Simulation summary

We ran HSE06 + transition-state theory with r2SCAN prefactors on H interstitial in low-density amorphous InGaZnO4 (5.53 g/cm³) (average over sites) (remark: a learned potential made the glass; not checked against measurements; in r2SCAN it would probably ionise first at some sites) and found that its log10(rate/s⁻¹) at T = 100 °C, metal-bound H hopping to another metal by the lowest-barrier path, charge -1 is 1.6, its log10(rate/s⁻¹) at T = 250 °C, metal-bound H hopping to another metal by the lowest-barrier path, charge -1 is 4.9 and its log10(rate/s⁻¹) at T = 400 °C, metal-bound H hopping to another metal by the lowest-barrier path, charge -1 is 6.7.
When a gallium substitutional (Ga_Si) in Si-I (net charge -1 e) is calculated with HSE06 (partly with r2SCAN force constants) + T-matrix (remark: not checked against measurements), the lowest-lying phonon scattering resonance frequency, phase-shift derived, sharp or broad is 3.2 THz.
When Mg solute at the Σ9 (221)[1-10] STGB in bcc Mo (segregant areal density 1.12 nm^-2) is calculated with RPBE (remark: the same calculation in r2SCAN missed its lab check), the segregation energy at the most stable site, relative to the most stable site in bulk Mo (negative = bound) is -0.91 eV.
We ran HSE06 hybrid DFT on near-interface H interstitial in SiO2/Ge(001) (depth of 5.6 Å in amorphous SiO2 from interface 2, 1 O neighbor(s) in charge state +1, 1 Si neighbor(s) in charge state -1) (remark: one site in one model; this method missed its lab check) and found that its isotropic part of the 1H hyperfine tensor at the atom with the largest spin, charge state 0 is 1466.5 MHz.
When an α-In2Se3-type monolayer of Al2S2Se (S-Al-Se-Al-S from the bottom) (in a form that is polar, but stacked as AbBaC, on the polar form's lattice) is calculated with DFT-LDA (remark: not checked against measurements), the energy relative to the polar phase is -9.33 meV per 5-atom cell.
When one impact of a neutral 25 eV Ar atom on surface-fluorinated monoclinic HfO2(-111) (F areal density 18.3 nm⁻²) (75° from the surface normal, b = 0.66 Å from F (1.8 Å above the top) and b = 1.29 Å from F (1.0 Å above the top), T_slab = 0 K, depth below the uppermost host atom, negative above) is calculated with r2SCAN molecular dynamics (remark: one trajectory, not a mean), the depth of the incident particle at 36.7 fs is -3.72 angstrom, the depth of the incident particle at 42.7 fs is -3.59 angstrom, the depth of the incident particle at 60.5 fs is -3.21 angstrom, the depth of the incident particle at 75 fs is -3.02 angstrom, the depth of the incident particle at 102.9 fs is -3.69 angstrom and the depth of the incident particle at 125.6 fs is -4.34 angstrom.
We ran ωB97M-V//ωB97X-D3(BJ) on the reactant-complex minimum on the gas-phase potential energy surface for the silylation CoCl2 + SiHCl3 → Co(SiCl3)Cl + HCl (spin multiplicity 4) (remark: not checked against measurements) and found that its relative enthalpy at 298 K (vs. separated reactants) is -27.8 kJ/mol.
We ran optB86b-vdW on r2SCAN geometries on germanium incorporated on the nitrogen sublattice (Ge_N) in VN in P-6m2 (chemical potentials bounded by the elemental phases or spontaneous vacancy formation, competing compounds not considered) (remark: not checked against measurements) and found that its defect formation energy of dissolved Ge, V-rich chemical potentials, bulk Ge reference is 4.92 eV and its defect formation energy of dissolved Ge, N-rich chemical potentials, bulk Ge reference is 7.65 eV.
We ran RPBE//rev-vdW-DF2 on the reaction Ru(CH2CHCHCH2)(CO)3(g) + 0.6136 chd(g) → Ru(s) + 21/22 C6H6(g) + 19/22 CH2CHCHCH2(g) + 3/2 CO2(g) (chd: 1,3-cyclohexadiene) (remark: this method missed its lab check, putting depositions too far uphill) and found that its E_elec(products) − E_elec(reactants) is -1.15 eV, its ΔG_rxn (200 °C, each gas at 1 bar) is -2.13 eV, its ΔG_rxn (300 °C, each gas at 1 bar) is -2.33 eV and its ΔG_rxn (400 °C, each gas at 1 bar) is -2.52 eV.
We ran HSE06 hybrid DFT on the carbon–fluorine complex (C_Si–F_C) in 4H-SiC (hk pair with h on the Si sublattice and k on the C sublattice, net magnetic moment 1 μB when the charge is 0 and 0 μB when it is -1) and found that its trap level Et − Ev (0/−) is 2.89 eV and its trap depth Ec − Et (0/−) is 0.25 eV.
When the reaction O-Sb(OEt)2* + H → O-Sb(OEt)* + EtOH (ligand's removal by a hydrogen atom; following O-H* + Sb(OEt)3 → O-Sb(OEt)2* + EtOH; the grafted Sb is bonded to one O of the surface) on α-cristobalite SiO2(101) with 4.9 single Si-OH groups per nm² (1.63 nm² supercell) is calculated with transition-state theory on rev-vdW-DF2//r2SCAN+rVV10 (remark: not checked against measurements; a lower path may exist), the log10 of the rate in s⁻¹ per unoccupied site for gas-phase reactant at 1 Torr crossing the barrier at 100 °C is 1.5, the log10 of the rate in s⁻¹ per unoccupied site for gas-phase reactant at 1 Torr crossing the barrier at 200 °C is 2.2, the log10 of the rate in s⁻¹ per unoccupied site for gas-phase reactant at 1 Torr crossing the barrier at 300 °C is 2.7 and the log10 of the rate in s⁻¹ per unoccupied site for gas-phase reactant at 1 Torr crossing the barrier at 400 °C is 3.0.
We ran r2SCAN meta-GGA on an extra La atom in amorphous GeO2 (charge +2, mean over cells' lowest sites) (remark: a learned potential made the glass; an electronic state is unsure) and found that its Bader effective charge of La, positive for electron loss is 2.29 e and its total spin magnetic moment is 1 μB.
When Hf on Zr's site next to Nb on Zr's site in monoclinic ZrO2 in P21/c (charge -1, spin 1, about C1 symmetry, nucleus: O with 2 Zr at 2.01 to 2.09 Å and 1 Nb at 2.14 Å, 2.14 Å from the atom with the most spin) is calculated with r2SCAN on HSE06 geometries (remark: in a test radical the isotropic part was over 25% off the all-electron value), the isotropic ¹⁷O HFCC is -0.42 MHz and the ¹⁷O dipolar hyperfine coupling T (A∥ = a_iso + 2T) is -1.18 MHz.
We ran HSE06 hybrid DFT on a Si atom (bonded to 1 H at 1.76 Å and 3 C at 1.83 to 1.87 Å; bonded to the added H; 6.1 Å into the 4H-SiC from the interface at the Si face (0001) of 4H-SiC) at interstitial H (charge +1; 4.6 Å into the 4H-SiC from the interface at the Si face (0001) of 4H-SiC) in a stack of Al2O3 film on (0001)-oriented 4H-SiC (remark: one small model of the interface) and found that its ground-state Si partial charge from intrinsic atomic orbitals is 1.13 e.
When the reaction Zn* + 2 F* + iPrOH(g) → Zn vacancy + ZnF(OiPr)(g) + HF(g) at a top Zn atom (originally bonded to 5 F) on (110) surface of ZnF2 (1.65 nm² supercell) is calculated with HSE06-D3(BJ)//r2SCAN+rVV10 (remark: r2SCAN+rVV10 missed its lab check on which materials etch), the total reaction energy per atom removed is 3.87 eV.
When 4-layer GaS with AbbA CaaC AccA CbbC stacking (bottom-up stacking notation, uppercase anions) is calculated with rev-vdW-DF2 (remark: not checked against measurements), the Δz between the facing atomic planes of layers 1 and 2 (bottom layer = 1) is 3.110 angstrom, the Δz between the facing atomic planes of layers 2 and 3 (bottom layer = 1) is 3.135 angstrom and the Δz between the facing atomic planes of layers 3 and 4 (bottom layer = 1) is 3.110 angstrom.
We ran r2SCAN ΔSCF on a Ga atom (neighbours O at 1.87, 1.89, 1.92, 1.94 and 2.02 Å; nearest metal Ga at 3.05 Å; 2.59 Å from the defect) at interstitial H (charge +1; as a hydroxyl; nearest metals Ga at 2.4 Å, Ga at 2.6 Å, Ga at 2.6 Å, In at 2.6 Å and In at 2.9 Å) in non-crystalline In–Ga–Zn oxide with [In]:[Ga]:[Zn] = 3:2:1 (remark: not checked against measurements; a learned potential made the glass; without the cell's charged background, about 0.2 eV higher per unit of positive charge) and found that its Ga 2p binding energy relative to the average for gallium in the defect-free film is 0.33 eV.
We ran HSE06 hybrid DFT on S on As's site next to interstitial H in zinc-blende GaAs in F-43m (charge +1, spin 1/2, about C3v symmetry, nucleus: H with 1 S at 1.60 Å and 1 Ga at 1.76 Å, part of the defect, 1.6 Å from the atom with the most spin) (remark: this charge is never the stable one) and found that its smallest-magnitude principal value of the ¹H hyperfine tensor is 170 MHz, its ¹H principal hyperfine coupling constant (intermediate in magnitude) is 170 MHz and its largest-magnitude principal value of the ¹H hyperfine tensor is 222 MHz.
We ran r2SCAN with half a core hole on an O atom (neighbours Ga at 1.83 Å (which has 4 O), Ga at 1.86 Å (4 O), Zn at 1.99 Å (4 O)) in amorphous In-Ga-Zn oxide (In:Ga:Zn = 1:3:2) (defect-free, quenched sample 8, 1 eV broadening, energy scale calibrated to ZnO's measured peak) (remark: not checked against measurements; a learned potential made the glass) and found that its O K-edge absorption cross section at the 1st of 3 peaks is 1.05 Mb, its absolute height of the 2nd of 3 peaks in the oxygen K-edge absorption spectrum is 1.09 Mb and its oxygen K-edge X-ray absorption cross section at peak 3 of 3 is 0.56 Mb.
We ran PBEsol ΔSCF on r2SCAN+rVV10 geometries on a C atom (in C11H13Hf; bonded to 3 H and Hf) of reacted HfCp2Me2 (split into C11H13FHf (with F from the slab, with no bond to the surface) and CH3 (on Si)) on β-Si3N4(0001):F,NH (6.0 and 6.0 nm⁻²) (areal coverage of 0.67 per square nanometer) (remark: not checked against measurements; other products may be lower) and found that its core-level C 1s binding-energy shift (relative to C bonded to 3 H and Hf in gaseous HfCp2Me2) is -0.08 eV.
When the recoil ejection of Al from the surface of (110)-oriented aluminum with 1.1 × 10¹⁴ oxygen atoms/cm² added to its bare surface (single MD trajectory, 5.551 eV outward normal recoil of Al (6 Al-Al, 1 Al-O surface bonds, depth 0.43 Å below the top atom), cell area 0.90 nm², 0 K) is calculated with r2SCAN molecular dynamics, the local magnetic moment in the atomic spheres of the Al at 8.53 fs is 0.00 μB, the local magnetic moment in the atomic spheres of the Al at 17.57 fs is 0.00 μB, the local magnetic moment in the atomic spheres of the Al at 25.48 fs is 0.00 μB, the local magnetic moment in the atomic spheres of the Al at 35.68 fs is 0.00 μB, the local magnetic moment in the atomic spheres of the Al at 47.13 fs is 0.00 μB and the local magnetic moment in the atomic spheres of the Al at 58.12 fs is 0.00 μB.
We ran RPBE//rev-vdW-DF2 on the reaction Cu(hfac)(cod)(g) + [Al(N(CH3)2)3]2(g) → CuAl(s) + Al(N(CH3)2)2(hfac)(g) + cod(g) + 4 CH3NCH2(g) + 2 H2(g) (cod: 1,5-cyclooctadiene, hfac: hexafluoroacetylacetonate) (remark: this method missed its lab check, putting depositions too far uphill) and found that its E_elec(products) − E_elec(reactants) is 3.26 eV, its ΔG_rxn (200 °C, each gas at 1 bar) is -2.12 eV, its ΔG_rxn (300 °C, each gas at 1 bar) is -3.08 eV and its ΔG_rxn (400 °C, each gas at 1 bar) is -4.03 eV.
We ran r2SCAN+rVV10//rev-vdW-DF2 on the reaction AlH3(N(CH3)3)* → AlH2(N(CH3)3)* + H* on Al/Ir-terminated IrAl(110) precovered with 9.8 F per nm² (1.02 nm² cell) (remark: the same calculation in rev-vdW-DF2 missed its lab check on clean surfaces' barriers; the layer has a lower arrangement that the search missed; the surface itself rearranges; counts from the reactant's rearranged layer; the top may be too high, as its layer is in a higher form than the reactant's; the search may have missed a lower arrangement of the layer; may include a further rebuilding of the surface) and found that its transition-state energy relative to the gas-phase reactant is -4.99 eV.
We ran harmonic transition-state theory on RPBE//rev-vdW-DF2 on the reaction Al(CH3)2Cl* → Al(CH3)2* + Cl* on Al-terminated RuAl(100) precovered with 1.9 dmbd per nm² (1.61 nm² cell, dmbd: 2,3-dimethylbutadiene) (remark: the barrier may be too high, as the path starts above the reactants' lowest state; the saddle has no imaginary mode on a rigid slab; may be too fast, as any rise to the separated fragments isn't counted) and found that its log10 k_fwd (s⁻¹) at 200 °C is 11.1, its log10 k_fwd (s⁻¹) at 300 °C is 11.4, its log10 k_fwd (s⁻¹) at 400 °C is 11.7 and its decadic logarithm of the reactive sticking coefficient at 300 °C in the absence of blocking by the layer is -8.4.
We ran HSE06 on r2SCAN geometries on an O atom (bonded to 3 Ga; 3.06 Å from the defect) at interstitial H (charge -1; as a hydroxyl; nearest metals Ga at 2.4 Å, Ga at 2.4 Å, Ga at 2.6 Å, Ga at 2.6 Å and Ga at 2.6 Å) in glassy Ga2O3 (remark: such values missed their lab check; a learned potential made the glass; metals trap two of the electrons; includes a lasting rearrangement of the glass) and found that its C_Q (e²qQ/h) of ¹⁷O is 6.17 MHz.
When the reaction In(en)* + 3 F* → In vacancy + InF3(en)(g) (en = ethylenediamine) at a top In atom (originally bonded to 6 F) on (01-12) surface of InF3 (1.17 nm² supercell) is calculated with RPBE//r2SCAN+rVV10 (remark: not checked against measurements), the ΔE_des of the etch product is 3.06 eV.
We ran DFT (PBEsol) on N diffusion along the Σ3(112)[1-10] symmetric tilt GB in fcc Rh (remark: the same calculation in r2SCAN missed its lab check) and found that its interstitial N Em ∥ [1-10] is 0.39 eV and its interstitial N Em ∥ [11-1] is 1.53 eV.
When CHOH adsorbed on Ir(211) precovered with 1.6 acac per nm² (1.82 nm² cell, acac: acetylacetonate) is calculated with optB88-vdW//rev-vdW-DF2 (remark: the same calculation in rev-vdW-DF2 missed its lab check on clean surfaces; the layer has a lower arrangement that the search missed; the search may have missed a lower arrangement of the layer), the reaction energy to form it from the gases CH4, H2O and H2 is 0.46 eV.
We ran rev-vdW-DF2 on an ordered monolayer of the alcohol C10H5F17O (R-OH → RO* + ½ H2, R = 1H,1H,2H,2H-perfluorodecyl) on pristine Au(111) (molecules packed at 2.29 per nm², 1 to a cell) (remark: this kind of calculation missed its lab check; without the herringbone reconstruction) and found that its coating thickness t (highest atom of the surface before coating to highest atom of the monolayer, H ignored) is 10.1 angstrom.
When a C atom (bonded to H, 2 C and Ru; one of 6 alike) of intact adsorbed Ru(EtCp)2 on bare Cu2O(111) surface (areal coverage of 0.81 per square nanometer) is calculated with PBEsol ΔSCF on r2SCAN+rVV10 geometries (remark: not checked against measurements; another termination may be more stable; the surface is metastable, as it has a lower form), the core-level C 1s binding-energy shift (relative to C bonded to H, 2 C and Ru in gaseous Ru(EtCp)2, a mean over 6 such atoms) is 0.09 eV.
We ran ωB97M-V/SMD//B3LYP-D4 on the aqueous oxidation of the Si-Si bond of Si(BH3⁻)(SiH3)(OH)-SiH3 (a cluster model of silicon with boron) by H2O2 (3 extra explicit H2O, [etchant] = 1 M, multistep oxidation, not the lowest path found) (remark: this method missed its lab check) and found that its Δ‡G at 25 °C (greatest increase from the reactants or any preceding local minimum) is 131.1 kJ/mol.
We ran B2GP-PLYP-D3(BJ)//ωB97X-D3(BJ) on the gas-phase dissociative ionization e⁻ + VEt3(OH) → VEt2(OH)⁺ (rearranged) + C2H5 + 2 e⁻ (remark: not checked against measurements; spin-contaminated) and found that its thermochemical threshold at 0 K is 8.60 eV.